Computed values

| Compound | Space group | Functional | Enthalpy of formation [eV per atom] |
|---|---|---|---|
| V4Sr4O11 | C2, monoclinic | r2SCAN | -2.97 |
| InNaSe2 | R-3m, rhombohedral | r2SCAN+rVV10 | -1.01 |
| AgGdSb2 | P4/nmm, tetragonal | r2SCAN | -0.71 |
| dicalcium nitride | R-3m, rhombohedral | r2SCAN | -0.90 |
| monoclinic aluminium niobate | - | HSE06 | -2.95 |
| RuHo3C4 | C2/m, monoclinic | r2SCAN | -0.46 |
| CsErSe2 | R-3m | HSEsol | -1.96 |
| PbCaTe2 | I41/amd, tetragonal | r2SCAN+rVV10 | -1.20 |